DFT results

DFT-r2SCAN run on Cu substituting for Al at the coincidence interface of NiAl(110) with Ru(0001), most stable site, one solute atom per 0.93 nm², matched at 8:15 surface cells, rotated by 30°, Ru strained by -0.2% and -2.2% (remark: an idealized interface, with no sites tried inside the Ru) finished: distance from the Cu solute to the nearest Ni atom = 2.50 Å, distance from the Cu solute to the nearest Al atom = 2.61 Å, net atomic charge of the Cu solute (Bader) = -0.20 e, volume of the Voronoi polyhedron around the Cu solute = 12.0 Å³
rev-vdW-DF2 on r²SCAN+rVV10 geometries run on organosilica glass (SiCOH) with equimolar CH3 and Si (model composition Si22C22O33H66), reaction Si-CH3 + H2S → Si-SH + CH4 of one molecule with one Si-CH3 bond, at one 1.85 Å bond picked for a low transition state, with the attacked Si bonded to 2 O and 2 C, and the leaving C to 3 H and 1 Si at angles of 111°, 111° and 113° to the bond (remark: the same calculation in r2SCAN+rVV10 missed its lab check on reaction energies; the glass is a bond-switching model) finished: ΔE_rxn (vs. free molecule + empty glass, by-product removed to the gas phase, negative = favourable) = -0.67 eV
DFT-r2SCAN run on InGaZnO4, recoiling O atom, layered, Ga/Zn-ordered structure, axes b < a < c, bonded to 2 Ga and 2 Zn, 182-atom cell at 0 K, kicked about 3° off [010], 33° from pointing at a bonded neighbour, on a line that passes 0.2 Å from the O atom 3.3 Å ahead, one trajectory after a recoil of 17.2 eV (remark: not checked against measurements) finished: E_stored (relaxed defect configuration) = 5.80 eV
HSE06 on r²SCAN geometries run on amorphous ternary oxide containing gallium and zinc in a mole ratio of 2 to 1, Zn atom (bonded to 4 O at 1.93 to 2.02 Å), defect-free, quenched sample 6 (remark: such values missed their lab check; a learned potential made the glass) finished: ⁶⁷Zn NMR quadrupolar coupling parameter C_Q = 12.6 MHz
ωB97M-V/SMD//B3LYP-D4 run on the aqueous cleavage of the Si-O bond of Si(OH)3-OSi(OSiH3)3 (a cluster model of SiO2) by acid hydrolysis with H3O⁺, 3 further explicit waters, etchant at 1 mol/L, associative path (remark: this method missed its lab check; the change with temperature is unreliable; probably too high, as the hydronium must stay beside the bond) finished: Gibbs free energy barrier at 80 °C (largest rise from the reactants or any preceding minimum) = 98.5 kJ mol⁻¹, log10 of the reaction rate per bond in 1/s from the Eyring equation at 80 °C with 1 M etchant = -1.7, Gibbs free energy barrier at 160 °C (largest rise from the reactants or any preceding minimum) = 116.2 kJ mol⁻¹, log10 of the reaction rate per bond in 1/s from the Eyring equation at 160 °C with 1 M etchant = -1.1
r²SCAN with a full core hole run on amorphous In-Zn oxide (In:Zn = 5:1), O atom (of a hydroxyl; neighbours In at 2.14 Å (which has 5 O), In at 2.22 Å (6 O), In at 2.33 Å (5 O); H at 1.001 Å; 1.0 Å from the defect) at interstitial H (charge +1; as a hydroxyl; nearest metals In at 2.5 Å, In at 2.6 Å, In at 2.7 Å, In at 2.9 Å and In at 3.0 Å), 1 eV broadening, energy scale calibrated to ZnO's measured peak (remark: such values missed their lab check; a learned potential made the glass) finished: oxygen K-edge XAS onset (0.25 Mb cross-section threshold) = 533.45 eV, spectral centroid Ec of the oxygen K-edge absorption in the range 528 to 548 eV = 539.34 eV, 1st peak energy in O K-XANES (of 2 peaks) = 534.9 eV, position of the 2nd of 2 oxygen K-edge absorption peaks = 539.2 eV
HSE06 + transition-state theory with r²SCAN prefactors run on amorphous indium hafnium zinc oxide (In:Hf:Zn = 3:1:2 in atomic ratio) with interstitial hydrogen, mean over samples (remark: a learned potential made the glass; the activation energy is too high, to judge by measurements on In-Ga-Zn oxides) finished: activation energy of diffusion for the defect in the +1 charge state, 100–400 °C = 1.27 eV
r²SCAN on HSE06 geometries run on HfZrO4 (#7), complex formed by a scandium atom occupying a hafnium lattice site and a gallium atom occupying a hafnium lattice site, polar orthorhombic phase, Hf and Zr in alternate (001) planes, charge -1, spin 1/2, about C1 symmetry, nucleus: Ga with 6 O at 1.98 to 2.06 Å, part of the defect, 2.0 Å from the atom with the most spin (remark: this charge is never the stable one) finished: ⁶⁹Ga quadrupole coupling constant = 11.3 MHz, spin density integrated over the atom's Voronoi cell = -0.010 electrons
HSE06 ΔSCF on r²SCAN+rVV10 geometries run on OH-terminated m-HfO2(-111) (terminal OH: 2.3 nm⁻², bridging OH: 2.3 nm⁻²), surface Hf atom (bonded to 6 O, and to O of the adsorbate; 1.6 Å below the adsorbate-free surface's top heavy atom; one of 2 alike) beside the adsorbed product of the step O-Si(OEt)3* + H2O → O-Si(OH)(OEt)2* + EtOH (earlier: Si(OEt)4 binds at O-H and loses OEt as EtOH), coverage 0.76 per nm² (remark: its lab check passed, but had no case like this; the product may have lower forms; less sure for a transition metal in a compound) finished: Hf 4f7/2 BE shift from the substrate signal = 0.21 eV
PBEsol on r²SCAN+rVV10 geometries run on a shorted capacitor of tetragonal (P4mm) PbZr0.5Ti0.5O3 (001) between Pd(001) electrodes, 17 cation planes thick, ending in PbO, ordered alloy, fcc Pd strained to fit the film, single domain (remark: the same calculation in r2SCAN+rVV10 missed its lab check; an interface reacted; includes any change in the interface's bonding) finished: n-type Schottky barrier for P away from the electrode relative to P toward it = -0.22 eV
PBE0-D3(BJ)/SMD//B3LYP-D4 run on aqueous oxidation of the Ge-H bond of Ge(SiH3)3-H (a SiGe cluster model) by H2O2 with F⁻, 3 further explicit waters, etchant at 1 mol/L, its parts already together, one-step oxidation (remark: this method missed its lab check; B3LYP-D4 and ωB97M-V disagree, so the saddle may be misplaced; ωB97M-V's barriers for Ge and SiGe are far above those from measured etch rates) finished: Gibbs free energy barrier at 25 °C (largest rise from the reactants or any preceding minimum) = 125.4 kJ mol⁻¹, common logarithm of the transition-state theory (TST) rate per bond per second with 1 molar pre-associated etchant at 25 °C = -9.2
ωB97M-V/SMD//B3LYP-D4 with 12 explicit outer waters run on [Sb(C6H5O7)(OH)3]− in water, octahedral, singlet, ligand bound by 1 alcohol O and 2 carboxyl O, protonated at carboxyl O; ligand, in any protonation state: citrate finished: Σq_IAO(outer H2O) = -0.20 e